Calculated properties

indium antimonide (space group F-43m, cubic), substitutional P on the Sb site at the (111) intrinsic stacking fault, net charge 0 e / HSE06 on r²SCAN geometries (VASP) (remark: not checked against measurements) / segregation energy (on the site nearest the fault plane, negative if bound) 0.011 eV / segregation energy (on the lowest site near the fault, negative if bound) 0.008 eV
substitutional N at the Ni site 0.7 Å below the Si-terminated NiSi2(111) surface, N shifts off the site during geometry optimization / r²SCAN+rVV10 on rescaled rev-vdW-DF2 geometries (remark: the same calculation in rev-vdW-DF2 missed its lab check on pure metals; reference state: a whole plane shifted sideways, so it may depend on the slab's size) / segregation energy (from the like site 3.8 Å deep, negative if this site is favored) -0.56 eV
germanium (space group Fd-3m, cubic), interstitial nickel at an intrinsic stacking fault on the (111) plane, net charge 0 e / HSE06 on r²SCAN geometries (VASP) (remark: not checked against measurements) / segregation energy (on the lowest site in the fault, negative if bound) -0.188 eV
cadmium sulfide (space group P63mc, hexagonal), substitutional Al solute on the Cd site at the (0001) deformation fault (I2), net charge +1 e / PBEsol on r²SCAN geometries (remark: not checked against measurements) / segregation energy (on the site nearest the fault plane, negative if bound, from the side of the polar fault on which the guest's energy is lower) 0.039 eV / segregation energy (on the lowest site near the fault, negative if bound, from the side of the polar fault on which the guest's energy is lower) 0.002 eV